Calculated properties

reaction Ti(N(CH3)2)3(Cp)* → Ti(N(CH3)2)2(Cp)* + N(CH3)2* on Si-terminated C54-TiSi2(111) precovered with 17.6 Ti per nm², 1.82 nm² cell | harmonic transition-state theory on optB88-vdW//rev-vdW-DF2 (remark: the same calculation in rev-vdW-DF2 missed its lab check on clean surfaces' barriers; the surface itself rearranges; may be too fast, as any rise to the separated fragments isn't counted) | log10 of the reactive sticking coefficient at 300 °C 0.0
the reaction Ir(cod)(Cp)* → Ir(cyclo[CCH2CH2CHCHCH2CH2CH])(Cp)* + H* on Ir(111) precovered with 5.6 NH per nm², 1.61 nm² cell, cod: 1,5-cyclooctadiene | harmonic transition-state theory on RPBE//rev-vdW-DF2 (remark: the layer has a lower arrangement that the search missed; the layer rearranges into a higher form than its reference, and a lower one may exist; the search may have missed a lower arrangement of the layer; may be too fast, as any rise to the separated fragments isn't counted) | log10 of the reactive sticking probability at 300 °C, assuming no blocking by the layer -24.7
the reaction Co(tmeda)Cl2* → Co(tmeda)Cl* + Cl* on Si-terminated CoSi2(111) precovered with 2.7 N(CH3)2 per nm², 1.49 nm² cell, tmeda: tetramethylethylenediamine | harmonic transition-state theory on RPBE//rev-vdW-DF2 (remark: only an estimate, as no saddle converged; may be too fast, as any rise to the separated fragments isn't counted) | log10 of the reactive sticking probability at 300 °C, assuming no blocking by the layer -18.0
reaction MoCp2Cl2* → Mo(cyclo[CCHCHCHCH])CpCl2* + H* on Mo(110) precovered with 9.1 NH per nm², 1.75 nm² cell | harmonic transition-state theory on RPBE//rev-vdW-DF2 (remark: the layer has a lower arrangement that the search missed; the layer rearranges into a higher form than its reference, and a lower one may exist; the barrier may be too low, as DFT didn't follow the whole path; any barrier to entering the layer is left out; may be too fast, as any rise to the separated fragments isn't counted) | log10 of the reactive sticking probability at 300 °C, assuming no blocking by the layer -21.4
SiHCl3(ads) → SiHCl2(ads) + Cl(ads) on tetragonal WSi2(112) (Si termination, Si precoverage 14.5 nm⁻²), 1.24 nm² cell | harmonic transition-state theory on rev-vdW-DF2 (remark: this method missed its lab check on clean surfaces' barriers; the search may have missed a lower arrangement of the layer; the saddle is mainly another motion than the bond's breaking) | log10 of the reactive sticking coefficient at 300 °C -3.7
reaction Ni(tmeda)Cl2* → NiCl2* + tmeda* on Ni/Si-terminated NiSi(111) precovered with 2.6 Si per nm², 1.54 nm² cell, tmeda: tetramethylethylenediamine | harmonic transition-state theory on optB88-vdW//rev-vdW-DF2 (remark: the same calculation in rev-vdW-DF2 missed its lab check on clean surfaces' barriers; the saddle has no imaginary mode on a rigid slab; the surface itself rearranges; DFT didn't follow the whole path; may be too fast, as any rise to the separated fragments isn't counted; further bonds break past the saddle) | log10 of the reactive sticking coefficient at 300 °C 0.0
the reaction Ru(C6H6)(chd)* → Ru(chd)* + C6H6* on Ru(10-15) precovered with 5.9 CO per nm², 1.69 nm² cell, chd: 1,3-cyclohexadiene | harmonic transition-state theory on RPBE//rev-vdW-DF2 (remark: the barrier may be too high, as the path starts above the reactants' lowest state; any barrier to entering the layer is left out; may be too fast, as any rise to the separated fragments isn't counted) | log10 of the reactive sticking probability at 300 °C, assuming no blocking by the layer -9.8
RhCl(PF3)2* dissociation into RhCl(PF3)* and PF3* on O-precovered Rh(211) (7.9 O/nm²), 1.78 nm² cell | harmonic transition-state theory on r²SCAN+rVV10//rev-vdW-DF2 (remark: the same calculation in rev-vdW-DF2 missed its lab check on clean surfaces' barriers; the barrier may be far too high, as the path may not begin at the reactant's lowest pose; the layer rearranges into a higher form than its reference, and a lower one may exist; the slab's lower magnetic state isn't used; may be too fast, as any rise to the separated fragments isn't counted) | log10 of the reactive sticking probability at 300 °C, assuming no blocking by the layer 0.0
AlCl3* dissociation to AlCl2* + Cl* on the (110) face of Al-terminated Al3Ta carrying 8.6 CH3 per nm², 1.4 nm² cell | harmonic transition-state theory on RPBE//rev-vdW-DF2 (remark: the layer has a lower arrangement that the search missed; any barrier to entering the layer is left out; no saddle was found on the path; may be too fast, as any rise to the separated fragments isn't counted) | log10 of the reactive sticking probability at 300 °C, assuming no blocking by the layer -31.8
reaction Cu(dmap)2* → Cu(dmap)* + dmap* on Al-terminated θ-CuAl2(001) precovered with 16.4 H per nm², 1.83 nm² cell, dmap: 1-dimethylamino-2-propoxide | harmonic transition-state theory on RPBE//rev-vdW-DF2 (remark: the surface itself rearranges; the layer rearranges into a higher form than its reference, and a lower one may exist; may include a further rebuilding of the surface; may be too fast, as any rise to the separated fragments isn't counted) | log10 of the reactive sticking probability at 300 °C, assuming no blocking by the layer -3.1
the reaction RuCl2(CO)3* → RuCl(CO)3* + Cl* on Al-terminated RuAl(100) precovered with 1.9 CH3CH(CH2)CH3 per nm², 1.07 nm² cell | harmonic transition-state theory on r²SCAN+rVV10//rev-vdW-DF2 (remark: the same calculation in rev-vdW-DF2 missed its lab check on clean surfaces' barriers; no saddle was found on the path; may be too fast, as any rise to the separated fragments isn't counted) | log10 of the reactive sticking probability at 300 °C, assuming no blocking by the layer 0.0
decomposition of HF* to F* and H* on the (110) surface of Mo3Si, Si-terminated and precovered with 8.9 F per nm², 1.35 nm² cell | harmonic transition-state theory on optB88-vdW//rev-vdW-DF2 (remark: the same calculation in rev-vdW-DF2 missed its lab check on clean surfaces' barriers; the surface itself rearranges; any barrier to entering the layer is left out) | log10 of the reactive sticking probability at 300 °C, assuming no blocking by the layer -2.2
reaction Pt(CH3)3(Cp)* → Pt(CH2)(CH3)2(Cp)* + H* on Si-terminated PtSi(011) (axes b < a < c) precovered with 3.8 N(CH3)2 per nm², 1.58 nm² cell | harmonic transition-state theory on RPBE//rev-vdW-DF2 (remark: may be too fast, as any rise to the separated fragments isn't counted) | log10 of the reactive sticking probability at 300 °C, assuming no blocking by the layer -27.1
reaction Ti(N(CH3)2)2Cl2* → Ti(N(CH3)2)2Cl* + Cl* on Al-terminated γ-TiAl(110) precovered with 6.6 H per nm², 1.37 nm² cell | harmonic transition-state theory on rev-vdW-DF2 (remark: this method missed its lab check on clean surfaces' barriers; counts from the reactant's rearranged layer; may be too fast, as any rise to the separated fragments isn't counted) | log10 of the reactive sticking probability at 300 °C, assuming no blocking by the layer 0.0
SiCl4* → SiCl3* + Cl* elementary reaction on Si-terminated MnP-type RhSi ((011) facet, axes b < a < c) with an F precoverage of 10.1 per nm², 1.58 nm² cell | harmonic transition-state theory on r²SCAN+rVV10//rev-vdW-DF2 (remark: the same calculation in rev-vdW-DF2 missed its lab check on clean surfaces' barriers; the layer has a lower arrangement that the search missed; the saddle has no imaginary mode on a rigid slab; the surface itself rearranges; counts from the reactant's rearranged layer; the top may be too high, as its layer is in a higher form than the reactant's; may include a further rebuilding of the surface; the saddle is mainly another motion than the bond's breaking; may be too fast, as any rise to the separated fragments isn't counted) | log10 of the reactive sticking probability at 300 °C, assuming no blocking by the layer -19.2
dissociation of adsorbed Si3H8 into adsorbed SiH3SiH2 and SiH3 on Co/Si-terminated CoSi(100) with 0.6 1,4-diisopropyl-1,4-diazabutadiene (iPr-dad) per nm² already adsorbed, 1.56 nm² cell, iPr-dad: 1,4-diisopropyl-1,4-diazabutadiene | harmonic transition-state theory on r²SCAN+rVV10//rev-vdW-DF2 (remark: the same calculation in rev-vdW-DF2 missed its lab check on clean surfaces' barriers; the slab's lower magnetic state isn't used) | log10 of the reactive sticking probability at 300 °C, assuming no blocking by the layer 0.0